Computed values

| formula | space group | system | theory | result | experiment |
|---|---|---|---|---|---|
| 2H-tungsten(IV) telluride | P6_3/mmc | Sc replacing W (Sc(W)), 1 in 8 | r2SCAN+rVV10 | lattice constant a 3.579 Å; lattice constant c 14.18 Å; mean distance from the doped site to its 6 nearest neighbours 2.834 Å; change in volume per atom 2.119 % | - |
| paratellurite (tellurium(IV) oxide) | - | - | r2SCAN | lattice constant a 4.845 Å; lattice constant c 7.701 Å | a = 4.8 Å (tetragonal) |
| orthorhombic MnS (manganous sulfide) | Cmc2_1 | Cl replacing S (Cl(S)), 1 in 16 | PBEsol | lattice constant a 3.831 Å; lattice constant b 6.396 Å; lattice constant c 6.311 Å; mean distance from the doped site to its 4 nearest neighbours 2.525 Å; change in volume per atom 0.110 % | - |
| monoclinic Ca2LaNbO6 | Pc | Cl replacing O (Cl(O)) (site 6 of 6), 1 in 24 | HSE06 | lattice constant a 5.692 Å; lattice constant b 5.990 Å; lattice constant c 9.944 Å; mean distance from the doped site to its nearest neighbour 2.582 Å; change in volume per atom 3.042 % | - |